Within r2SCAN, the FePd4 (121) surface [I4/m] (remark: on (121), next to Fe and Pd) is found to have a r2SCAN energy of H2S fragments coadsorbed on neighboring sites of -1.47 eV.
the LaCoNi4 (110) surface [Cmmm] was studied in r2SCAN (remark: on the LaNi side of (110), next to La and Ni), where its r2SCAN energy of H2S fragments coadsorbed on neighboring sites equals -3.41 eV.
Within r2SCAN, the Sc3Ni4Si4 (121) surface [Immm] (remark: on (121), next to Ni and Sc) is found to have a r2SCAN energy of H2S fragments coadsorbed on neighboring sites of -2.29 eV.
The (20-1) surface of YMg5Pd6 [Cmmm] was studied in r2SCAN (remark: on (20−1), S next to Mg and Y, H to Pd and Y), where its r2SCAN energy of H2S fragments coadsorbed on neighboring sites equals -2.08 eV.
Within r2SCAN, the Ni2TiSi (101) surface [Pnma] (remark: on (101), next to Ni and Ti) is found to have a r2SCAN energy of H2S fragments coadsorbed on neighboring sites of -2.35 eV.
The (100) surface of rock-salt TiN [Fm-3m] was studied in r2SCAN (remark: on (100), S next to Ti, H to N), where its r2SCAN energy of H2S fragments coadsorbed on neighboring sites equals -0.51 eV.
Within r2SCAN, the (10-10) surface of PuPt5 [P6/mmm] (remark: on the PuPt side of (10−10), S next to Pt and Pu, H to Pt) is found to have a r2SCAN energy of H2S fragments coadsorbed on neighboring sites of -3.21 eV.
Within r2SCAN, the (112) surface of La2PdGa7 [P4mm] (remark: on the PdGa side of (112), S next to La and Pd, H to Ga, La and Pd) is found to have a r2SCAN energy of H2S fragments coadsorbed on neighboring sites of -1.57 eV.
the half-Heusler ScPdBi (100) surface [F-43m] was studied in r2SCAN (remark: on (100), next to Pd and Sc), where its r2SCAN energy of H2S fragments coadsorbed on neighboring sites equals -1.45 eV.
the ScMg5Pd6 (001) surface [P2/m] was studied in r2SCAN (remark: on (001), S next to Mg and Pd, H to Pd), where its r2SCAN energy of H2S fragments coadsorbed on neighboring sites equals -1.31 eV.
Within r2SCAN, the SrNi3B (0001) surface [P6/mmm] (remark: on (0001), S next to Ni and Sr, H to Ni) is found to have a r2SCAN energy of H2S fragments coadsorbed on neighboring sites of -2.46 eV.
the Ni3Si4 (110) surface [C2/m] was studied in r2SCAN (remark: on (110), S next to Ni and Si, H to Si), where its r2SCAN energy of H2S fragments coadsorbed on neighboring sites equals -1.01 eV.
The (101) surface of YNiSn [Pnma] was studied in r2SCAN (remark: on (101), next to Ni and Y), where its r2SCAN energy of H2S fragments coadsorbed on neighboring sites equals -2.58 eV.
The (11-21) surface of PrNiIn [P-62m] was studied in r2SCAN (remark: on the PrNi side of (11−21), S next to Ni and Pr, H to In and Pr), where its r2SCAN energy of H2S fragments coadsorbed on neighboring sites equals -2.06 eV.
the W2Ni3Pt4 (310) surface [C2/m] was studied in r2SCAN (remark: on (310), next to Ni, Pt and W), where its r2SCAN energy of H2S fragments coadsorbed on neighboring sites equals -3.78 eV.
the UNiZn (11-21) surface [P-62m] was studied in r2SCAN (remark: on the NiZn side of (11−21), S next to U, H to U and Zn), where its r2SCAN energy of H2S fragments coadsorbed on neighboring sites equals -2.31 eV.
Within r2SCAN, the ZrPd4Au4 (301) surface [I4/mmm] (remark: on (301), S next to Pd and Zr, H to Au, Pd and Zr) is found to have a r2SCAN energy of H2S fragments coadsorbed on neighboring sites of -1.81 eV.
the Tb4PdZn3 (104) surface [P4/mmm] was studied in r2SCAN (remark: on (104), S next to Tb, H to Tb and Zn), where its r2SCAN energy of H2S fragments coadsorbed on neighboring sites equals -2.49 eV.
the PdPtBi2 (11-20) surface [P-3m1] was studied in r2SCAN (remark: on (11−20), next to Pd and Pt), where its r2SCAN energy of H2S fragments coadsorbed on neighboring sites equals -0.95 eV.
Within r2SCAN, the (20-1) surface of Sr2PdIn3 [Cm] (remark: on the first side of (20−1), S next to Sr, H to Pd) is found to have a r2SCAN energy of H2S fragments coadsorbed on neighboring sites of -1.89 eV.
the Mn3Pd7 (511) surface [Cmmm] was studied in r2SCAN (remark: on (511), S next to Mn and Pd, H to Pd), where its r2SCAN energy of H2S fragments coadsorbed on neighboring sites equals -1.51 eV.
the LuNiRu (011) surface [Imma] was studied in r2SCAN (remark: on (011), S next to Lu and Ni, H to Lu and Ru), where its r2SCAN energy of H2S fragments coadsorbed on neighboring sites equals -3.23 eV.
the Pd2TlIn2 (0001) surface [P-3m1] was studied in r2SCAN (remark: on (0001), next to In and Pd), where its r2SCAN energy of H2S fragments coadsorbed on neighboring sites equals -0.80 eV.
Within r2SCAN, the FeNi4Zn3 (001) surface [P4/mmm] (remark: on the Ni side of (001), S next to Ni, H to Fe and Ni) is found to have a r2SCAN energy of H2S fragments coadsorbed on neighboring sites of -2.38 eV.